DFT results

At the r²SCAN+rVV10 level, MnCuRbSe2 (space group I-4m2) shows a total magnetic moment per atom of 0.00 μB/atom.
According to r2SCAN, Y4Sb3Se (space group Cmmm) has a total magnetic moment per atom of 0.00 μB/atom.
According to r2SCAN, ZrCuTlTe3 (space group Cmcm) has a total magnetic moment per atom of 0.00 μB/atom.
At the HSE06 level, CuNbO3F (space group P-1) shows a calculated energy band gap of 3.66 eV.